Simulation summary

crystal & symmetry & case & theory & remark & result & experimental value \\
\hline
CaF₆Th & #225 & - & DFT (r2SCAN) & without LO-TO splitting & highest-frequency Γ mode without LO–TO splitting 573 cm-1 & - \\
Ge₂PtSe₆ & #12 & - & r2SCAN-L & doubtful: it includes the strain energy of another functional's geometry & enthalpy of formation -0.27 eV/atom & - \\
GaPtSrZn₂ & #44 & - & DFT (PBEsol) & - & enthalpy of formation -0.51 eV/atom & - \\
NaAl2S3I & Cm & - & PET-MAD-S 1.6 (machine-learned potential) & - & volume 26.5 Å³/atom & - \\
Fe₂Ga₃InMn₂ & #69 & - & MS-PBEl & not the ground state; doubtful: it includes the strain energy of another functional's geometry & enthalpy of formation -0.07 eV/atom & - \\
Ba₂CuIr & #160 & - & SevenNet-0 (machine-learned potential) & without LO-TO splitting & highest-frequency Γ mode without LO–TO splitting 170 cm-1 & - \\
HfMoS₈W₂ & #156 & - & r2SCAN+rVV10 & - & volume 19.0 Å³/atom & - \\
As₄Ga₂InSb & #25 & on the lattice of InGa2AlAs4 & DFT (PBEsol) & - & average DOS within approximately ±0.2 eV of the Fermi level 0.372 states/eV per atom & - \\
Na2NiPd2Se4 & Fmmm & - & DFT (r2SCAN) & - & average bond length from Ni to its 4 closest atoms 2.316 Å & - \\
CdO₆PbY₂ & #146 & - & hybrid DFT (HSE06) & - & computed band gap 2.95 eV & - \\
Ta2Si3C4Ge & I-4m2 & -3% biaxial strain in the (110) plane & DFT (r2SCAN) & - & lattice constant a 3.313 Å; unit-cell edge length c 24.22 Å; ρ 7.097 g/cm^3; mean NN distance 1.981 Å; smallest first-neighbour distance of tantalum 2.068 Å; longest Ta–X distance (X = first-shell neighbor) 2.078 Å & - \\
IPS & #156 & - & r2SCAN+D3(BJ) & - & volume 24.5 Å³/atom & - \\
perovskite FeO₃Sr & - & - & DFT (PBEsol) & - & volume 10.8 Å³/atom & - \\
MoTe₈W₃ & #187 & - & hybrid DFT (HSE06) & - & computed band gap 1.21 eV & - \\
Al₃Pd₂Y & #191 & +3% biaxial strain in the (10-10) plane, other dimensions held & hybrid DFT (HSE06) & - & computed band gap 0.00 eV & - \\
zinc blende InSb & - & at 3 GPa & hybrid DFT (HSE06) & - & computed minimum direct band gap 0.694 eV & InSb (sphalerite, F-43m) at ambient pressure: band gap 0.18 eV (at Γ) \\
MgO₃Sn & #11 & - & GW (G0W0 from r2SCAN) & - & computed minimum direct band gap 4.067 eV & - \\
BBiO₄Sr & #12 & on the lattice of BaBiBO4 & DFT (PBEsol) & - & total (electronic + ionic) dielectric constant 24.7 & - \\
SrAu2Ga & R-3m & - & SCAN & - & enthalpy of formation -0.73 eV/atom & - \\
AuInSn & #216 & - & hybrid DFT (HSE06) & - & enthalpy of formation -0.18 eV/atom & - \\
Cl₄Cu₂KTl & #23 & - & DFT (PBEsol) & - & enthalpy of formation -0.96 eV/atom & - \\
Cd₃Mg₆Zn & #8 & - & SCAN & - & average DOS within approximately ±0.4 eV of the Fermi level 0.309 states/eV per atom & - \\
pyrite-type N₂Pt & - & -1.5% uniaxial strain along [001] & DFT (PBEsol) & - & min. optical phonon freq. at Γ (imag. as negative) 181.6 cm-1; average high-frequency dielectric constant 17.77; direction-averaged n(0) 4.215 & - \\
L12 Rh₃Ti & - & -1.5% uniaxial strain along [111] & DFT (PBEsol) & without LO-TO splitting & highest-frequency Γ mode without LO–TO splitting 237 cm-1 & - \\